DFT results

| Crystal | Symmetry | Theory | Result |
|---|---|---|---|
| HfAg2Ba2Se5 | C2/m, #12 | r2SCAN+rVV10 | field gradient Vzz (Ag) 7.15 ×10²¹ V/m²; field gradient's asymmetry (Ag) 0.44; field gradient Vzz (Ba) -5.77 ×10²¹ V/m²; field gradient's asymmetry (Ba) 0.89; quadrupole coupling size (Ba) 32.9 MHz; highest NQR line (Ba) 18.5 MHz |
| CdK2Te2 | Ibam, #72 | r2SCAN+rVV10 | field gradient Vzz (K) -0.84 ×10²¹ V/m²; field gradient's asymmetry (K) 0.67; quadrupole coupling size (K) 1.23 MHz; highest NQR line (K) 0.657 MHz; field gradient Vzz (Cd) 0.51 ×10²¹ V/m²; field gradient's asymmetry (Cd) 0.51 |
| K5C3N6 | Im-3m, #229 | r2SCAN | field gradient Vzz (C) -3.95 ×10²¹ V/m²; field gradient's asymmetry (C) 0.00; field gradient Vzz (N) -0.06 ×10²¹ V/m²; field gradient's asymmetry (N) 0.00; quadrupole coupling size (N) 0.031 MHz; highest NQR line (N) 0.023 MHz |
| Pt7Ni2LaCa2 | R-3m, #166 | r2SCAN | field gradient Vzz (Ca) 0.16 ×10²¹ V/m²; field gradient's asymmetry (Ca) 0.00; quadrupole coupling size (Ca) 0.160 MHz; highest NQR line (Ca) 0.034 MHz; field gradient Vzz (La) 8.60 ×10²¹ V/m²; field gradient's asymmetry (La) 0.00 |
| Rb2ZrCl2F4 | C2/m | r2SCAN | field gradient Vzz (F) -2.07 ×10²¹ V/m²; field gradient's asymmetry (F) 0.99 |
| CaCu3Ge | Cmcm | r2SCAN | field gradient Vzz (Ca) 0.75 ×10²¹ V/m²; field gradient's asymmetry (Ca) 0.63; quadrupole coupling size (Ca) 0.735 MHz; highest NQR line (Ca) 0.151 MHz; field gradient Vzz (Ge) -4.96 ×10²¹ V/m²; field gradient's asymmetry (Ge) 0.28 |
| KLaMgBr6 | P-31c | r2SCAN+rVV10 | field gradient Vzz (K) -0.038 ×10²¹ V/m²; field gradient's asymmetry (K) 0.00; quadrupole coupling size (K) 0.055 MHz; highest NQR line (K) 0.028 MHz; field gradient Vzz (La) 3.89 ×10²¹ V/m²; field gradient's asymmetry (La) 0.00 |
| Ru2LaSiC | Cmcm, #63 | r2SCAN | field gradient Vzz (La) -4.81 ×10²¹ V/m²; field gradient's asymmetry (La) 0.79; quadrupole coupling size (La) 24.0 MHz; highest NQR line (La) 4.79 MHz; field gradient Vzz (Ru) -7.20 ×10²¹ V/m²; field gradient's asymmetry (Ru) 0.52 |